Computed values

At the MACE-MPA-0 (machine-learned potential) level, Ag2CdSiSe3Te (#8) shows a Hill-averaged shear modulus GH of 12.41 GPa, a Hill-averaged Young's modulus of 33.85 GPa, a Poisson's ratio (Hill) of 0.364, an aggregate compressional wave velocity VP of 3.296 km/s, a transverse acoustic velocity vT in polycrystalline form of 1.526 km/s and a Debye characteristic temperature from elastic data of 168.4 K.
At the PET-MAD-S 1.6 (machine-learned potential) level, indium bismuth selenide (In4BiSe3) (#139) shows a Hill-averaged shear modulus GH of 24.12 GPa, a Hill-averaged Young's modulus of 63.25 GPa, a single-crystal elastic constant C11 of 94.82 GPa, a single-crystal elastic constant C12 of 29.68 GPa, a single-crystal elastic constant C13 of 36.13 GPa and a single-crystal elastic constant C33 of 111.7 GPa.
At the MACE-MPA-0 (machine-learned potential) level, calcium iridium cobalt silicide (CaIrCoSi2) (#5) shows a Hill-averaged shear modulus GH of 63.44 GPa, a Hill-averaged Young's modulus of 160.9 GPa, a max. Γ phonon freq. (computed cell) of 373.8 cm⁻¹, a total energy with respect to the I-4m2-ordered phase of 4.620 meV/atom, a Poisson's ratio (Hill) of 0.268 and an aggregate compressional wave velocity VP of 5.272 km/s.
According to PET-OMAD-S (machine-learned potential), lithium zirconium rhodium germanide (LiZrRhGe) (#216) has a Hill-averaged shear modulus GH of 55.81 GPa, a Hill-averaged Young's modulus of 147.8 GPa, a single-crystal elastic constant C11 of 179.8 GPa, a single-crystal elastic constant C12 of 120.6 GPa, a single-crystal elastic constant C44 of 85.25 GPa and a Poisson's ratio (Hill) of 0.324.
According to EAM (force field), intermetallic PdCu (#59) has a Hill-averaged shear modulus GH of 36.44 GPa, a Hill-averaged Young's modulus of 101.3 GPa, a Poisson's ratio (Hill) of 0.390, an aggregate compressional wave velocity VP of 4.402 km/s, a transverse acoustic velocity vT in polycrystalline form of 1.868 km/s and a Debye characteristic temperature from elastic data of 263.9 K.
According to EAM (force field), intermetallic NiCuAl (#74) has a Hill-averaged shear modulus GH of 44.34 GPa, a Hill-averaged Young's modulus of 117.8 GPa, a Poisson's ratio (Hill) of 0.329, an aggregate compressional wave velocity VP of 5.385 km/s, a transverse acoustic velocity vT in polycrystalline form of 2.719 km/s and a Debye characteristic temperature from elastic data of 378.6 K.
According to r2SCAN meta-GGA, intermetallic Ta3Ni (#223) has a Hill-averaged shear modulus GH of 102.6 GPa, a Hill-averaged Young's modulus of 265.9 GPa, a single-crystal elastic constant C11 of 429.9 GPa, a single-crystal elastic constant C12 of 110.4 GPa, a single-crystal elastic constant C44 of 75.72 GPa and a Poisson's ratio (Hill) of 0.296.
At the DFT (PBEsol) level, intermetallic Fe2AuPdNi4 (#123) shows a Hill-averaged shear modulus GH of 90.44 GPa, a Hill-averaged Young's modulus of 237.0 GPa, a single-crystal elastic constant C11 of 290.0 GPa, a single-crystal elastic constant C12 of 155.9 GPa, a single-crystal elastic constant C13 of 175.4 GPa and a single-crystal elastic constant C33 of 279.6 GPa.
According to MACE-MPA-0+D3(BJ) (machine-learned potential), cadmium mercury zinc selenide (CdHg2Zn2Se5) (#160) has a Hill-averaged shear modulus GH of 14.07 GPa, a Hill-averaged Young's modulus of 38.68 GPa, a single-crystal elastic constant C11 of 68.60 GPa, a single-crystal elastic constant C12 of 42.16 GPa, a single-crystal elastic constant C13 of 36.29 GPa and a single-crystal elastic constant C33 of 96.97 GPa.
According to MACE-MPA-0 (machine-learned potential), intermetallic CoPtPd2 (#47) has a Hill-averaged shear modulus GH of 71.37 GPa, a Hill-averaged Young's modulus of 190.4 GPa, a Poisson's ratio (Hill) of 0.334, an aggregate compressional wave velocity VP of 4.636 km/s, a transverse acoustic velocity vT in polycrystalline form of 2.313 km/s and a Debye characteristic temperature from elastic data of 316.6 K.
According to SevenNet-0 (machine-learned potential), indium thallium hydride (InTlH6) (#225) has a Hill-averaged shear modulus GH of 17.24 GPa, a Hill-averaged Young's modulus of 46.51 GPa, a Poisson's ratio (Hill) of 0.348, an aggregate compressional wave velocity VP of 3.969 km/s, a transverse acoustic velocity vT in polycrystalline form of 1.914 km/s and a Debye characteristic temperature from elastic data of 263.6 K.
According to MACE-MPA-0 (machine-learned potential), Ba3GeSe4 (#123) has a Hill-averaged shear modulus GH of 22.88 GPa, a Hill-averaged Young's modulus of 58.45 GPa, a single-crystal elastic constant C11 of 75.59 GPa, a single-crystal elastic constant C12 of 39.25 GPa, a single-crystal elastic constant C13 of 16.55 GPa and a single-crystal elastic constant C33 of 97.83 GPa.
At the PET-MAD-S 1.6 (machine-learned potential) level, intermetallic Y3Cd2Al7 (#166) shows a Hill-averaged shear modulus GH of 33.71 GPa, a Hill-averaged Young's modulus of 87.77 GPa, a single-crystal elastic constant C11 of 120.8 GPa, a single-crystal elastic constant C12 of 45.45 GPa, a single-crystal elastic constant C13 of 50.67 GPa and a single-crystal elastic constant C33 of 130.3 GPa.
According to PET-OMat-S+D3(BJ) (machine-learned potential), zirconium tin sulfide (ZrSn2S6) (#163) has a Hill-averaged shear modulus GH of 22.11 GPa, a Hill-averaged Young's modulus of 55.88 GPa, a max. Γ phonon freq. (computed cell) of 347.5 cm⁻¹, an energy difference ΔE with respect to the P-31m arrangement having 67% dissimilar-atom pairs of -1.547 meV/atom and a Poisson's ratio (Hill) of 0.264.
According to PET-OMAD-S (machine-learned potential), KLi2LaBi2 (P-3m1) has a Hill-averaged shear modulus GH of 15.59 GPa, a Hill-averaged Young's modulus of 36.67 GPa, a single-crystal elastic constant C11 of 52.57 GPa, a single-crystal elastic constant C12 of 2.25 GPa, a single-crystal elastic constant C13 of 10.59 GPa and a single-crystal elastic constant C33 of 24.19 GPa.
At the MACE-MPA-0 (machine-learned potential) level, Hf2ZrNbO8 (P-42m) shows a Hill-averaged shear modulus GH of 37.63 GPa, a Hill-averaged Young's modulus of 106.9 GPa, a single-crystal elastic constant C11 of 408.8 GPa, a single-crystal elastic constant C12 of 159.4 GPa, a single-crystal elastic constant C13 of 143.7 GPa and a single-crystal elastic constant C33 of 321.1 GPa.
According to MACE-MPA-0 (machine-learned potential), Cs2Ba2PAs (#99) has a Hill-averaged shear modulus GH of 6.71 GPa, a Hill-averaged Young's modulus of 17.11 GPa, a single-crystal elastic constant C11 of 23.75 GPa, a single-crystal elastic constant C12 of 2.12 GPa, a single-crystal elastic constant C13 of 8.33 GPa and a single-crystal elastic constant C33 of 32.72 GPa.
At the SevenNet-0 (machine-learned potential) level, Mg3HgS2Se2 (#160) shows a Hill-averaged shear modulus GH of 15.17 GPa, a Hill-averaged Young's modulus of 41.16 GPa, a single-crystal elastic constant C11 of 72.86 GPa, a single-crystal elastic constant C12 of 37.68 GPa, a single-crystal elastic constant C13 of 31.99 GPa and a single-crystal elastic constant C33 of 82.24 GPa.
At the PET-OMat-S (machine-learned potential) level, intermetallic IrCo4Ag3 (#156) shows a Hill-averaged shear modulus GH of 49.35 GPa, a Hill-averaged Young's modulus of 133.4 GPa, a single-crystal elastic constant C11 of 260.1 GPa, a single-crystal elastic constant C12 of 129.5 GPa, a single-crystal elastic constant C13 of 89.33 GPa and a single-crystal elastic constant C33 of 220.6 GPa.
According to EAM (force field), intermetallic AgCu (#123) (remark: doubtful: it relaxed to a cell whose proportions differ from the given one's by over 8%) has a Hill-averaged shear modulus GH of 46.15 GPa, a Hill-averaged Young's modulus of 124.6 GPa, a single-crystal elastic constant C11 of 272.5 GPa, a single-crystal elastic constant C12 of 71.20 GPa, a single-crystal elastic constant C13 of 109.9 GPa and a single-crystal elastic constant C33 of 149.1 GPa.
At the MACE-MPA-0 (machine-learned potential) level, TiBi2AlO6 (R3) shows a Hill-averaged shear modulus GH of 42.60 GPa, a Hill-averaged Young's modulus of 113.6 GPa, a single-crystal elastic constant C11 of 210.2 GPa, a single-crystal elastic constant C12 of 121.4 GPa, a single-crystal elastic constant C13 of 63.19 GPa and a single-crystal elastic constant C33 of 148.1 GPa.
According to MACE-MPA-0 (machine-learned potential), intermetallic Mg5Sc3 (#139) has a Hill-averaged shear modulus GH of 26.02 GPa, a Hill-averaged Young's modulus of 66.09 GPa, a single-crystal elastic constant C11 of 95.44 GPa, a single-crystal elastic constant C12 of 9.04 GPa, a single-crystal elastic constant C13 of 41.38 GPa and a single-crystal elastic constant C33 of 57.04 GPa.
According to MACE-MPA-0 (machine-learned potential), magnesium zinc selenide (MgZn5Se6) (#156) has a Hill-averaged shear modulus GH of 24.00 GPa, a Hill-averaged Young's modulus of 62.89 GPa, a single-crystal elastic constant C11 of 90.22 GPa, a single-crystal elastic constant C12 of 43.02 GPa, a single-crystal elastic constant C13 of 32.04 GPa and a single-crystal elastic constant C33 of 102.5 GPa.
According to PET-MAD-S 1.6 (machine-learned potential), intermetallic Sc4CdCu2Zn (#166) has a Hill-averaged shear modulus GH of 40.75 GPa, a Hill-averaged Young's modulus of 104.7 GPa, a single-crystal elastic constant C11 of 140.4 GPa, a single-crystal elastic constant C12 of 56.10 GPa, a single-crystal elastic constant C13 of 48.02 GPa and a single-crystal elastic constant C33 of 144.0 GPa.